Computed values

C_i near the SiO2/4H-SiC interface on the polar c-plane faces, 2.1 Å into the amorphous SiO2 from interface 1, the Si face, (0001), of 4H-SiC against SiO2, bonded to 1 O at charge +2, bonded to 1 H + 1 O + 1 Si at charge -1, Fermi level at the VBM of 4H-SiC, against graphite
functional: HSE06
remark: one site in one model; probably a metastable form; the defect moves or rebonds away from this site; not checked against measurements
formation energy (charge +1): 2.45 eV

MoCp2(NH) adsorbed on Mo/N-terminated β-Mo2N(001)
functional: RPBE//rev-vdW-DF2
remark: the same calculation in rev-vdW-DF2 missed its lab check; the program warned about an electronic state; some starts fell apart, so it may be short-lived
formation energy (against Mo(s), CH4(g), NH3(g) and H2(g)): 12.51 eV

CC(O)O adsorbed on Rh(211)
functional: r2SCAN+rVV10//rev-vdW-DF2
remark: the same calculation in rev-vdW-DF2 missed its lab check; the slab's lower magnetic state isn't used
formation energy (against CH4(g), H2O(g) and H2(g)): 2.78 eV

F at an interstitial site in a-Ga2O3, site of a twofold-coordinated fluoride anion at charge -1, F–Ga distances of 1.95 and 2.00 Å, Fermi energy at the conduction band edge, with respect to ½F2
functional: HISS
remark: a learned potential made the glass; not checked against measurements; one site in one model; includes a lasting rearrangement of the glass
formation energy (charge -1): -4.17 eV